Calculated properties

| Crystal | Symmetry | System | Theory | Remark | Result |
|---|---|---|---|---|---|
| OH-terminated amorphous HfO2 (6.7 OH nm⁻²) | - | C atom (bonded to 3 H and C; one of 4 alike) of intact adsorbed SiH3(NiPr2), coverage 0.84 per nm² | PBEsol ΔSCF on r2SCAN+rVV10 geometries | not checked against measurements; one small patch, and a learned potential made the glass | C 1s binding energy shift relative to C bonded to 3 H and C in gas-phase SiH3(NiPr2) -0.46 eV |
| hydroxylated α-cristobalite SiO2(101) (single silanols, 4.9 OH/nm²) | - | surface O atom (bonded to Si, and to Zr of the adsorbate; 0.1 Å below the adsorbate-free surface's top heavy atom) beside reacted Zr(NEtMe)4 (turned into C12H34N4Zr (with H2 from the slab, on O)), coverage 0.61 per nm² | r2SCAN ΔSCF on r2SCAN+rVV10 geometries | its lab check passed, but had no case like this; other products may be lower | oxygen 1s ionisation energy referred to the adsorbate-free surface's vacuum level after calibration against a single measured line 536.63 eV; O 1s core-level shift with respect to the substrate line -1.35 eV; initial-state O 1s chemical shift referenced to the substrate signal -0.50 eV; core-hole screening contribution to the O 1s BE shift relative to the substrate signal -0.85 eV |
| W | Im-3m | free-standing 0.6 nm diameter [110] nanowire, 8 atoms per repeat | DFT (r2SCAN) | magnetic here, unlike the bulk, perhaps spuriously | density of states at the Fermi level 0.989 states/(eV atom) |
| the aqueous equilibrium [Zn(C6H4O2)(H2O)4] + C6H4O2²⁻ ⇌ [Zn(C6H4O2)2(H2O)]²⁻ + 3 H2O | - | ligand, in any protonation state: catecholate | r2SCAN-D4/SMD//B3LYP-D4 with 12 explicit outer waters | the same calculation in ωB97M-V/SMD missed its lab check; the method's mean absolute error on like measurements is 1.9 log units | log10 of the complex formation constant at 25 °C 8.7 |
| mono-Br-terminated Si(111), one Br per top-layer Si | - | etch step (*Si)2SiBr2 + HBr(g) → (*Si)SiBr3 + *SiH (HBr breaking the Si-Si back bond; once the site has reacted with 1 HBr), 1.15 nm² cell | r2SCAN+rVV10 | this method missed its lab check on barriers; a barrierless path may exist; a higher saddle may lie on the way; includes the strain of a crowded layer; other bonds change too; the saddle covers only a later part of the step; the saddle covers only part of the step | reverse activation energy 1.93 eV |
| HfSiO4 | I41/amd | Si on Hf's site, charge +2, spin 1, about C1 symmetry, nucleus: Hf with 8 O at 2.05 to 2.56 Å, 4.07 Å from the atom with the most spin | r2SCAN on HSE06 geometries | a lower, rearranged state exists | Voronoi atomic spin population ρ -0.011 electrons |
| clean (110) surface of molybdenum | - | C atom (in CO; bonded to O, and to 3 Mo of the surface) of reacted tricarbonyl(2,3-dimethylbutadiene)ruthenium (split into C8H10O2Ru (on Mo) and CO (on Mo)), coverage 0.89 per nm² | PBEsol ΔSCF on r2SCAN+rVV10 geometries | its lab check passed, but had no case like this; other products may be lower | binding energy E_b of the carbon 1s level with respect to the Fermi energy after calibration to one experimental line 285.04 eV |
| amorphous phase of InGaZnO4 (3 K/ps quench) | - | Zn atom (bonded to 4 O and 1 H; to 4 O without the defect; 1.74 Å from the defect) at an O vacancy holding one H (charge +1; as H on metal; the missing O was bonded to 1 In, 1 Ga and 2 Zn; nearest metals Zn at 1.7 Å, Zn at 1.8 Å, Ga at 2.1 Å, In at 3.0 Å and Zn at 3.2 Å) | DFT (r2SCAN) | such values missed their lab check; a learned potential made the glass; includes a lasting rearrangement of the glass | ⁶⁷Zn quadrupole coupling C_Q (eQV_zz/h) 19.9 MHz; asymmetry parameter η of the electric field gradient tensor 0.35 |
| reaction Ti(cyclo[CCHCHCHCH])(N(CH3)2)3* → Ti(N(CH3)2)3* + cyclo[CCHCHCHCH]* on Al-terminated γ-TiAl(110) | - | - | harmonic transition-state theory on RPBE//rev-vdW-DF2 | may include the slab's own magnetism; a lower path, on which other bonds change too, may exist; the barrier may be too low, as DFT didn't follow the whole path | log10 of the rate constant of the forward reaction in s⁻¹ at 200 °C 4.8; log10 of the rate constant of the forward reaction in s⁻¹ at 300 °C 6.0; log10 of the rate constant of the forward reaction in s⁻¹ at 400 °C 6.9; log10 of the site-normalized backward rate constant in s⁻¹ at unit coverages, 300 °C 3.6 |
| *AlCl → *Al + *Cl on the mixed Al/Sc-terminated Al3Sc(111) surface | - | - | rev-vdW-DF2 | this method puts whole depositions too far uphill | energy change of the surface reaction, each species adsorbed on its own -0.08 eV |
| SiHOH(ads) → SiOH(ads) + H(ads) on the Ru(0001) surface | - | - | harmonic transition-state theory on optB88-vdW//rev-vdW-DF2 | the same calculation in rev-vdW-DF2 missed its lab check on barriers; no saddle was found on the path | log10 of the site-normalized backward rate constant in s⁻¹ at unit coverages, 300 °C 11.3 |
| amorphous Al2O3 surface with an OH density of 7.2 nm⁻² | - | reaction O-H* + WF6 → O-WF5* + HF at a full inhibitor layer of aniline (bound by aniline + OH* → C6H6N* + H2O; 4.5 per nm²), 1.11 nm² cell, gas at 10 Pa | transition-state theory on rev-vdW-DF2//r2SCAN+rVV10 | not checked against measurements; a higher saddle may lie on the way; an unconfirmed saddle; one patch of a glass that a learned potential made; the slab has a lower form; with estimated vibrations | log10 of the rate constant from the adsorbed state in s⁻¹ at 400 °C -9.2 |
| gaseous HfCpCl2⁺ | - | singlet, cation of: dichloro(cyclopentadienyl)hafnium | ωB97X-D3(BJ) | - | ZPVE 2.384 eV |
| monoclinic ZrO2 | P21/c | H–Al complex (H_i–Al_Zr), charge -2, C1 symmetry, local vibrational mode: the 2nd highest of 3 | RPBE at r2SCAN's lattice | - | vibrational wavenumber in the harmonic approximation using a cell with 72 sites and a single k point 1307 1/cm |
| Ni1 Si2 | Fm-3m | free-standing 3.11 nm thick (111) film, 30 atomic layers, both faces Si-terminated and cut 0.78 Å above the next Ni layer | DFT (r2SCAN) | - | separation of atomic planes 1 and 2 from the top after relaxation 0.708 Å; separation of atomic planes 2 and 3 from the top after relaxation 0.696 Å; separation of atomic planes 3 and 4 from the top after relaxation 1.588 Å |
| Sb(NH2)2⁺ + NH2⁻ channel in the electron-impact ion-pair dissociation of gas-phase Sb(NH2)3 | - | - | CCSD(T)//ωB97X-D3(BJ) | not checked against measurements | reaction threshold energy from thermochemistry at 0 K 8.66 eV |